DFT results

[HSEsol] Mg4CdS5 (I-4): calculated band gap = 3.90 eV
[r²SCAN] CsRbPtAs2 (Cmcm): density = 5.65 g/cm³, energy above competing phases = 26 meV/atom, cohesive energy = 3.19 eV/atom
[r2SCAN+rVV10] orthorhombic LaBiThSe₂ (Pnma): net moment = 0.00 μB per atom
[r²SCAN] Ca2Au6Zn11 (R-3m): energy of formation = -0.35 eV per atom
[r²SCAN] rhombohedral Re₂B₃ (R3m): volume = 9.7 Å³ per atom
[r2SCAN+rVV10] orthorhombic NaBr·H₂O (Pmma): bulk modulus = 22 GPa
[r²SCAN] tetragonal CoRuP (P4/nmm): volume = 11.8 Å³ per atom
[r2SCAN+U] Mn2SiO4 (I-42d): largest altermagnetic splitting = 0.29 eV, mean altermagnetic splitting = 0.026 eV, lead of the best altermagnetic order over the best other = 17.2 meV per magnetic atom
[r2SCAN+rVV10] monoclinic Cs₇Rb₂Te₁₀ (P2/m): energy of formation = -0.99 eV per atom
[r2SCAN+U] Ni(ClO2)(SeO4) (P-1): density = 3.48 g/cm³, energy above competing phases = 73 meV/atom
[r²SCAN] hexagonal NaH₂Cl (P6₃/mmc): energy of formation = -0.98 eV per atom
[GGA-PBEsol] cubic Co₂BeSi (Fm3̄m): density = 6.89 g/cm³, states at Fermi level = 0.34 per eV per atom
[r²SCAN] tetragonal LuScPtZn (P4/nmm): shear modulus = 44 GPa, Young's modulus = 117 GPa
[HSE] cubic CaMgSn (F4̄3m): calculated least direct gap = 1.79 eV
[a study of an altermagnet's splitting in HSE06 (with r2SCAN+U's k-mesh correction)] tetragonal Ba₂NbMoO₆ (P4₂/mmc) (remark: from a coarse k-mesh): mean altermagnetic splitting in HSE06 = 0.062 eV
[GGA-PBE] monoclinic BaMn₃S₄ (P2/c): largest atomic moment = 3.63 μB, magnetisation = 0.00 T
[r2SCAN+U+rVV10] triclinic MnFeCl₆ (P1) (remark: the magnetic order is undecided): largest atomic moment = 4.00 μB, magnetisation = 0.00 T, lead of parallel spins over the best other order = -17 meV per magnetic atom
[r2SCAN+rVV10] rhombohedral TlPrTe₂ (R3̄m): density = 6.82 g/cm³, energy above competing phases = -25 meV/atom [expt.: density 6.76 g/cm³ (α-NaFeO2 type, X-ray density)]
[r²SCAN] 6H-perovskite Ba₃CaRu₂O₉: density = 6.01 g/cm³, cohesive energy = 5.47 eV/atom
[r2SCAN+U] KVTcO5 (P21/m): energy of formation = -2.12 eV per atom
[r2SCAN+rVV10] CuFeS2 (I-42d): largest atomic moment = 3.34 μB, magnetisation = 0.00 T, lead of parallel spins over the best other order = -400 meV per magnetic atom [expt.: ordered moment 3.8 μB (chalcopyrite, for Fe)]
[r²SCAN] MgCdSiS4 (I-4): energy of formation = -1.04 eV per atom
[HSE] orthorhombic Sr₄PS₂Cl (Cmmm): calculated band gap = 2.20 eV
[r2SCAN+U] orthorhombic BaCoO₃ (barium cobaltite) (Pbcm): energy of formation = -1.83 eV per atom
[GGA-PBE] hexagonal FeInO₃ (P6₃/mmc): density = 6.02 g/cm³, energy above competing phases = 15 meV/atom, cohesive energy = 4.72 eV/atom
[GGA-PBEsol] orthorhombic Sm₃Tl₅ (Cmcm): volume = 26.7 Å³ per atom
[r²SCAN] rhombohedral BePO₃F (R3): static permittivity = 2.8
[HSE] orthorhombic CsCeCuSe₃ (Cmcm): calculated band gap = 1.58 eV
[GGA-PBE] LaCuSi (P63/mmc): density = 5.91 g/cm³, energy above competing phases = -68 meV/atom, cohesive energy = 4.72 eV/atom, states at Fermi level = 0.36 per eV per atom
[r2SCAN+rVV10] BiBeCl5 (P21/c): calculated least direct gap = 3.70 eV
[r2SCAN+rVV10] monoclinic Hf₃TeSe₆ (P2₁/m): energy of formation = -1.34 eV per atom
[GGA-PBE] CsCl-type iron rhodium: energy of formation = -0.07 eV per atom